Simulation summary

When Hf on Zr's site next to Ti on Zr's site in monoclinic ZrO2 in P21/c (charge -1, spin 1/2, about C1 symmetry, nucleus: Zr with 7 O at 2.06 to 2.29 Å, 3.43 Å from the atom with the most spin) is calculated with HSE06 (remark: hardly checked against measurements for such a metal; the isotropic part is numerically unsure by about 3 MHz; the isotropic part lacks core polarization), the smallest-magnitude principal value of the ⁹¹Zr hyperfine tensor is -3.70 MHz, the intermediate-magnitude principal value of the ⁹¹Zr hyperfine tensor is -4.18 MHz and the ⁹¹Zr principal hyperfine coupling constant of largest magnitude is -4.79 MHz.